Compound & Symmetry & Theory & Remark & Formation energy [eV/atom] & expt. \\
\hline
Mo2Ga5 & P4/mbm & PET-MAD-S 1.6 (machine-learned potential) & - & -0.12 & - \\
Mg3Sc & Pm-3m & PBE & - & -0.03 & - \\
wurtzite boron phosphide & P63mc & RPBE & doubtful: it includes the strain energy of another functional's geometry & -0.40 & BP (phase not stated): formation enthalpy -27.6 kcal/mol (298 K, crystalline, fluorine bomb calorimetry) \\
BaSrCd2As4O14 & P1 & PBEsol & - & -1.73 & - \\
yttrium oxide & R-3c & PBEsol & doubtful: it includes the strain energy of another functional's geometry & -3.64 & Y2O3 (cubic, Ia-3): formation enthalpy -455.4 kcal/mol, or -3.95 eV/atom (298 K) \\
Ti3NiO6 & R3 & PBE & - & -2.52 & - \\
In3AlGa2N6 & P31m & PET-OMat-S (machine-learned potential) & - & -0.31 & - \\
Au4Al & R-3m & PET-OMat-S (machine-learned potential) & - & -0.18 & - \\